Computed values

Within HISS, interstitial O near the interface of amorphous Al2O3 on amorphous InGaZn4O7 (5.1 Å into the amorphous Al2O3 from interface 1, bonded to 3 Al at charge 0, bonded to 3 Al at charge -2) (remark: one site in one model; the defect moves or rebonds away from this site; not converged with the cell's size; the same calculation in HSE06 missed its lab check) is found to have a (-1/-2) charge transition level above the a-InGaZn4O7 VBM of 2.36 eV.